According to r2SCAN, the molybdenum cobalt phosphide MoCoP (space group Pnma) (remark: the magnetic order is undecided) has a maximum atomic magnetic moment μ_max of 0.38 μ_B, a magnetization of 0.04 T, an absolute DOS spin polarization at EF of 38 % and an energy by which FM order is favored over the best competing order of 3 meV per magnetic atom.
At the r2SCAN+U level, the strontium manganese iron oxide Sr2MnFeO6 (space group P4/mmm) (remark: the magnetic order is undecided) shows a maximum atomic magnetic moment μ_max of 3.47 μ_B, a magnetization of 0.00 T, an absolute DOS spin polarization at EF of 0.0 % and an energy by which FM order is favored over the best competing order of 0.0 meV per magnetic atom.
At the r2SCAN level, the lanthanum thorium nitride LaThN2 (space group P63/mmc) shows a maximum atomic magnetic moment μ_max of 0.13 μ_B, a magnetization of 0.09 T and an absolute DOS spin polarization at EF of 16 %.
At the r2SCAN level, Zr2Ru3Ir (space group P63/mmc) (remark: the magnetic order is undecided) shows a maximum atomic magnetic moment μ_max of 0.16 μ_B, a magnetization of 0.04 T, an absolute DOS spin polarization at EF of 14 % and an energy by which FM order is favored over the best competing order of 1 meV per magnetic atom.
At the r2SCAN+rVV10 level, YCoC (space group P42/mmc) shows a maximum atomic magnetic moment μ_max of 1.33 μ_B, a magnetization of 0.00 T, an absolute DOS spin polarization at EF of 0.0 % and an energy by which FM order is favored over the best competing order of -68 meV per magnetic atom.
At the r2SCAN level, the thallium actinium thorium nitride TlAcThN2 (space group I4mm) shows a maximum atomic magnetic moment μ_max of 0.23 μ_B, a magnetization of 0.00 T, an absolute DOS spin polarization at EF of 0.0 % and an energy by which FM order is favored over the best competing order of -14 meV per magnetic atom.
At the r2SCAN level, Ba2Ir3Ag (space group R-3m) shows a maximum atomic magnetic moment μ_max of 0.49 μ_B, a magnetization of 0.00 T, an absolute DOS spin polarization at EF of 0.0 % and an energy by which FM order is favored over the best competing order of -2 meV per magnetic atom.
According to r2SCAN, the nickel thorium nitride NiTh2N3 (space group Immm) (remark: the magnetic order is undecided) has a maximum atomic magnetic moment μ_max of 0.48 μ_B, a magnetization of 0.00 T, an absolute DOS spin polarization at EF of 0.0 % and an energy by which FM order is favored over the best competing order of -1 meV per magnetic atom.
According to r2SCAN, GdNi2Ge2 (space group I4/mmm) has a maximum atomic magnetic moment μ_max of 7.12 μ_B, a magnetization of 0.00 T, an absolute DOS spin polarization at EF of 0.0 % and an energy by which FM order is favored over the best competing order of -8 meV per magnetic atom.
At the r2SCAN+rVV10 level, the strontium rhodium antimonide SrRh2Sb2 (space group I4/mmm) shows a maximum atomic magnetic moment μ_max of 0.39 μ_B, a magnetization of 0.10 T, an absolute DOS spin polarization at EF of 1 % and an energy by which FM order is favored over the best competing order of 1 meV per magnetic atom.
At the r2SCAN level, the europium iridium gallium carbide Eu2Ir2GaC (space group Immm) shows a maximum atomic magnetic moment μ_max of 6.64 μ_B, a magnetization of 1.28 T, an absolute DOS spin polarization at EF of 61 % and an energy by which FM order is favored over the best competing order of 5 meV per magnetic atom.
At the r2SCAN+rVV10 level, intermetallic Yb2OsIr (space group Fm-3m) shows a maximum atomic magnetic moment μ_max of 0.70 μ_B, a magnetization of 0.26 T, an absolute DOS spin polarization at EF of 66 % and an energy by which FM order is favored over the best competing order of 1 meV per magnetic atom.